When an M-phase (P21/c) Hf0.5Zr0.5O2 (010) film with 6 layers of metal ions and vacuum on both sides (alternating Hf and Zr planes, 1 HF adsorbed per 27 Å² cell on each surface) is calculated with r2SCAN+rVV10 (remark: not checked against measurements), the surface energy (mean of both faces, relative to the crystal and free HF at 0 K) is 0.47 J/m2, the energy measured from the monoclinic (P21/c) bulk and a reservoir of free HF at 0 K is 129.8 meV per cation and the adsorption energy per HF relative to the bare film (negative if favorable) is -2.019 eV.
When a free-standing (001) film of 6 cation layers cut from antipolar orthorhombic (Pbca) ZrO2 (indexed on a 10.1 × 5.3 × 5.1 Å cell, at -3% biaxial strain, bare) is calculated with one-shot HSE06 on r2SCAN+rVV10 orbitals and geometries (remark: not checked against measurements), the surface energy (mean of both faces, relative to the equally strained crystal) is 1.67 J/m2, the excess energy over the strain-free bulk monoclinic polymorph (P21/c) is 573.5 meV per cation and the energy of the bulk counterpart under the same strain above the strain-free bulk P21/c phase is 139.6 meV per cation.
When the 5-cation-layer unsupported (110) slab of polar Pmn2_1 HfO2 (Miller indices referred to a 3.4 × 5.1 × 3.8 Å cell, under +3% biaxial strain, clean surfaces) is calculated with PBEsol on r2SCAN+rVV10 geometries (remark: not checked against measurements), the surface energy (mean of both faces, relative to the equally strained crystal) is 1.42 J/m2, the excess energy over the strain-free bulk monoclinic polymorph (P21/c) is 615.7 meV per cation, the energy of the bulk counterpart under the same strain above the strain-free bulk P21/c phase is 177.3 meV per cation and the magnitude of the vacuum-level offset between the two faces is 0.01 eV.